DFT results

Q: What does PBEsol give for CoPt3Cu2 intermetallic (P3m1)?
A: The DOS within ~0.2 eV of E_F is 0.736 states/eV per atom, the spin polarization around the Fermi energy is -40.67 % and the maximum site-projected spin moment is 1.836 μ_B.

Q: What does PBE give for Fe2Co3Pt3 intermetallic (P4mm)?
A: The net spin moment is 1.43 μ_B/atom.

Task: estimate the PBE result for Bi5 Pd3 Rh3 Sb1 (Cm) (+2.4% uniaxial deformation along [010]).
Answer: DOS within ~0.4 eV of E_F 0.588 states/eV per atom, energy relative to the unstrained structure 2.786 meV/atom and applied uniaxial stress (σ > 0 for tension) 1.784 GPa

Q: What does MEAM (force field) give for 3C-SiC (F-43m) (+4.5% shear strain between [001] and [110])?
A: The energy relative to the unstrained structure is 8.882 meV/atom and the stress in shear is 6.117 GPa.

Task: estimate the r²SCAN result for Pb3ZrTi2O9 (lead zirconium titanium oxide) (Cmmm).
Answer: maximum first-shell Pb–neighbour separation r_max 3.042 angstrom

Q: What does MACE-MPA-0 (machine-learned potential) give for Hf2Ta3NbC6 (hafnium tantalum niobium carbide) (Pm)?
A: The Hill shear modulus is 219.2 GPa, the Young's modulus E in the Hill approximation is 541.8 GPa, the Hill-averaged Poisson ratio is 0.236, the polycrystalline longitudinal sound velocity is 7.063 km s⁻¹, the transverse sound velocity v_t of the polycrystalline aggregate is 4.151 km s⁻¹ and the Debye temperature from elastic constants is 605.4 K.

Task: estimate the PBE+D3(BJ) result for WTi2ReS8 (P-6m2).
Answer: a-axis lattice constant 3.233 angstrom, cell parameter along the c axis 23.40 angstrom, calculated density 5.662 g/cm³, mean nearest-neighbor separation 2.407 angstrom, minimum distance from Ti to its nearest neighbors 2.399 angstrom and maximum first-shell Ti–neighbour separation r_max 2.418 angstrom

Task: estimate the PBE result for quartz (silicon(IV) oxide) (P3_221) (+2.4% biaxial strain parallel to (0001)).
Answer: mean high-frequency relative permittivity 2.364
In experiments on unstrained SiO2 (α-quartz, P3121), the electronic permittivity is 2.4.